compound, symmetry, theory, result
Cs₂Au₃H₆, "C2/m, #12", DFT-r2SCAN, mean Bader charge (Cs) 0.82 e; mean Bader charge (Au) -0.17 e; mean Bader charge (H) -0.19 e
ZrP₂Se₆, "P4₂/m, #84", r2SCAN+rVV10, mean Bader charge (Zr) 2.00 e; mean Bader charge (P) 0.42 e; mean Bader charge (Se) -0.47 e